Computed values

| Compound | System | Method | Remark | net charge on Si from ground-state IAO population analysis [e] |
|---|---|---|---|---|
| Si3N4/GaN structure with polar interfaces | Si atom (bonded to 4 N at 1.69 to 1.81 Å; 1.7 Å from the defect's centre; 3.0 Å into the amorphous Si3N4 from the interface at the N face (000-1) of GaN) at an N vacancy (charge +3; 4.0 Å into the amorphous Si3N4 from the interface at the N face (000-1) of GaN) in a stack | HSE06 | one small model of the interface | 1.51 |